{"formula": "ZnTe", "case": "Ga migration by the vacancy mechanism, zinc-blende, on Zn's site, paired with a vacancy of Zn, charge -1", "xc": "CCSD(T) embedded in RPA+", "remark": "this method missed its lab check", "three-dimensional diffusion barrier [eV]": 1.67}
{"formula": "SrSnO3", "sg": "Imma", "case": "(121) surface, ending in 2 O over O", "xc": "r2SCAN", "vertical relaxation of surface oxygen (negative towards the centre of the slab) [Å]": -0.15}
{"formula": "alpha-Li5AlO4", "case": "Mg_Al defect, in the growth that favours it most", "xc": "r²SCAN with HSE06 band edges", "remark": "further charges may be stable", "defect formation energy E^f for a mid-gap Fermi level [eV]": 0.27}
{"formula": "Ga2GeO4 (010) surface", "sg": "Ama2", "case": "terminated by a half-occupied layer of O over Ge, from the bulk band edges", "xc": "HSE06", "IP [eV]": 8.28}
{"formula": "chalcopyrite AgAlS2", "sg": "I-42d", "case": "Cl on S's site", "xc": "HSE06", "remark": "further charges may be stable", "ε(-/+) − Ev [eV]": 3.04, "Ec − ε(-/+) [eV]": 0.11}
{"formula": "SrPdF4", "sg": "I4/mcm", "case": "neutral V_Sr defect, Sr-rich", "xc": "r2SCAN", "defect formation energy [eV]": 10.36}
{"formula": "Zn2MoO4(SeO3)", "sg": "P21", "case": "(101) surface plane, terminated by O over O, Se (out of MoOSe), MoO (out of MoOSe), 2 O, ZnO2 and Zn, from the bulk band edges", "xc": "r2SCAN", "IP [eV]": 8.62}
{"formula": "W3MoS8", "sg": "P-6m2", "xc": "r²SCAN+rVV10", "E_hull [meV atom⁻¹]": 0.0, "atomisation energy per atom [eV/atom]": 5.59, "calculated density [g/cm^3]": 6.91, "formation energy with SOC [eV/atom]": -0.916}